Computed values

| Compound | Symmetry | Theory | E_f [eV atom⁻¹] |
|---|---|---|---|
| GdAuSi | P6_3/mmc | r2SCAN meta-GGA | -0.88 |
| C16H34N6O4S2 | P-1 | r2SCAN+rVV10 | -0.21 |
| NbV4B6 | Cmmm | r2SCAN meta-GGA | -0.87 |
| Y2Ir4GaSi3 | P-4m2 | r2SCAN meta-GGA | -1.08 |
| Ca2Pd2Zn | Immm | r2SCAN meta-GGA | -0.70 |
| AgSnSe | P2_1/c | r2SCAN+rVV10 | -0.21 |
| Ca3PdIn3Sn2 | P-62m | r2SCAN meta-GGA | -0.68 |
| BaRhPt | Imma | r2SCAN meta-GGA | -0.56 |
| Cs2LiCdF6 | Fm-3m | r2SCAN meta-GGA | -2.56 |
| RbLaGe2Cl8 | P-1 | r2SCAN+rVV10 | -1.75 |
| LiAcAgGe2 | I-4m2 | r2SCAN meta-GGA | -0.61 |
| Sr3SnBi4 | Pmn21 | r2SCAN+rVV10 | -0.69 |
| SrAl3CmO7 | Cmm2 | r2SCAN meta-GGA | -3.38 |
| Y6IrIn2 | Amm2 | r2SCAN meta-GGA | -0.58 |
| LiCuThSe3 | Cmcm | r2SCAN meta-GGA | -1.39 |
| TaCoRhGa | F-43m | r2SCAN meta-GGA | -0.51 |
| Ca2Ni16In | R3m | r2SCAN meta-GGA | -0.05 |
| YSc2Mg | P4/mmm | r2SCAN meta-GGA | 0.01 |
| CsCd(CO3)2 | C2/c | r2SCAN meta-GGA | -1.46 |
| Tl2Sr3Br8 | C2/m | r2SCAN+rVV10 | -1.90 |
| Ni3Al7 | Im-3m | r2SCAN meta-GGA | -0.45 |
| Ba2ZnTaO6 | Fm-3m | r2SCAN meta-GGA | -2.73 |
| MoPt9Al2 | P4/mmm | r2SCAN meta-GGA | -0.57 |
| Mn2VCl6 | C2/m | r2SCAN+U+rVV10 | -1.63 |